Simulation summary

r2SCAN+rVV10 gives LiUF₆ (space group R-3, no. 148) a magnetization M of 0.1 μB/atom.
DFT-PBE gives KMo₄O₃N₃ (space group P-4m2, no. 115) a density of 6.34 g/cm^3, a decomposition energy (negative if stable) of 117 meV/atom, an energy of cohesion of 5.71 eV atom⁻¹ and a density of states at the Fermi energy of 0.26 per eV per atom.
DFT-PBE predicts that tetragonal Rh₂CoSb has a density of 10.84 g/cm^3, a decomposition energy (negative if stable) of 73 meV/atom, an energy of cohesion of 4.96 eV atom⁻¹ and a density of states at the Fermi energy of 0.40 per eV per atom.
r2SCAN+U gives nickel(II) chloride (space group P6₃mc, no. 186) a largest altermagnetic band splitting of 0.12 eV and an energy of the lowest non-altermagnetic order relative to the lowest altermagnetic order of 0.2 meV per magnetic atom.
DFT-r2SCAN gives TlCu₂Se₂ (space group I4/mmm, no. 139) a density of 7.64 g/cm^3, a decomposition energy (negative if stable) of -41 meV/atom, an energy of cohesion of 3.30 eV atom⁻¹ and a density of states at the Fermi energy of 0.44 per eV per atom.
DFT-r2SCAN predicts that GdCu₂O₄ (space group C2/c, no. 15) has a computed direct gap Eg^dir of 0.46 eV.
DFT-r2SCAN predicts that Lu₂Pt₃Si₅ (space group Ibam, no. 72) has a formation enthalpy of -0.9 eV atom⁻¹.
DFT-r2SCAN predicts that NaPrFe₂O₅ (space group P2₁2₁2₁, no. 19) (remark: 4f moments left out) has a highest magnetic moment on any atom of 3.74 Bohr magnetons, a magnetisation μ0M of 0.00 T and a FM stabilisation energy against the most favourable competing order of -313 meV per magnetic atom.
r2SCAN+U gives Mn₂TiO₆ (space group C2/m, no. 12) a density of 4.58 g/cm^3.
r2SCAN+rVV10 gives RbBiAl₂O₆ (space group P312, no. 149) a computed direct gap Eg^dir of 3.25 eV.
DFT-r2SCAN predicts that EuBe₂N₂ (space group I4/mcm, no. 140) has a modulus of elasticity in shear of 76.5 GPa and an E-modulus of 189 GPa.
DFT-r2SCAN predicts that LiSc₂Ga₃ (space group P6₃/mmc, no. 194) has a computed E_gap of 0.0 eV.
an optimally tuned hybrid (PBE-based, with a spin-orbit correction) predicts that Ba2ZnAs2 (space group Ibam) has a computed optimally tuned hybrid-functional separation between the lowest direct gap and the fundamental gap of 0.10 eV.
DFT-r2SCAN predicts that USb₂O₆ (space group C2/m, no. 12) has a formation enthalpy of -2.3 eV atom⁻¹.
r2SCAN with spin-orbit coupling predicts that Cs2HgSn (space group Cmcm) has a spin splitting at the top of the valence band with the r2SCAN meta-GGA of 0.000 meV, a Rashba parameter at the VBM (r2SCAN) of 0.00 eV Å, a spin splitting at the bottom of the conduction band with the r2SCAN meta-GGA of 0.000 meV, a r2SCAN Rashba coefficient αR at the CBM of 0.00 eV Å and a valence-band-edge valley splitting calculated with r²SCAN of 0.000 meV.
DFT-r2SCAN gives CsCr₃O₈ (space group P-3, no. 147) a computed direct gap Eg^dir of 1.68 eV.
DFT-r2SCAN predicts that MgAl₂P₂ (space group P6₃/mmc, no. 194) has a formation enthalpy of -0.6 eV atom⁻¹.
DFT-PBE predicts that DyAlGe (space group Cmcm, no. 63) has a density of 7.10 g/cm^3, a decomposition energy (negative if stable) of -34 meV/atom and a density of states at the Fermi energy of 0.28 per eV per atom.
DFT-PBE predicts that thallium monosulfide (space group I4/mcm, no. 140) has a magnetization M of 0.0 μB/atom.
r2SCAN+D4 predicts that GeSiH₆Br₂ (space group P-1, no. 2) has a magnetization M of 0.0 μB/atom.
r2SCAN+U gives NiRuSbO₆ (space group P-42₁m, no. 113) a formation enthalpy of -1.4 eV atom⁻¹.
DFT-r2SCAN gives LuCl₂ (space group P4₂/mnm, no. 136) a formation enthalpy of -2.0 eV atom⁻¹.
DFT-r2SCAN gives RbKLiAlF6 (space group F-43m) a formation enthalpy of -3.5 eV atom⁻¹.
DFT-HSE06 predicts that silver orthovanadate (space group I-42m, no. 121) has a computed E_gap of 2.0 eV.
r2SCAN+U predicts that NaCo₂As₃O₁₀ (space group P-1, no. 2) has a magnetization M of 0.0 μB/atom.
r2SCAN+U gives Li₃Fe₂CrO₆ (space group C2/m, no. 12) a magnetization M of 0.0 μB/atom.
r2SCAN+D4 gives I₅Br₂Cl (space group P1, no. 1) a cell volume per atom of 41 Å³ per atom.
DFT-PBE gives DyRu₃B₂ (space group P6/mmm, no. 191) (remark: 4f moments left out) a magnetization M of 0.0 μB/atom.
DFT-r2SCAN predicts that BaAu₃Al₂ (space group P6/mmm, no. 191) (no spin) has a formation enthalpy of -0.6 eV atom⁻¹.
r2SCAN+rVV10 predicts that Li₄CaAs₂ (space group R-3m, no. 166) has a K0 of 43 GPa.
DFT-r2SCAN gives BaAu₆As₂ (space group P4/mmm, no. 123) a formation enthalpy of -0.3 eV atom⁻¹.
DFT-r2SCAN gives K2Ge2O5 (space group P-43m) a cell volume per atom of 19 Å³ per atom.